alpha-GaN, lithium substitutional on gallium adjacent to a phosphorus substitutional on nitrogen, charge -1, spin 1/2, about C3v symmetry, nucleus: Ga with 3 N at 1.93 to 1.95 Å and 1 P at 2.24 Å, 2.24 Å from the atom with the most spin, mean of 3 alike by r2SCAN on HSE06 geometries -> C_Q(⁶⁹Ga) -6.20 MHz, Voronoi spin population of the atom 0.014 electrons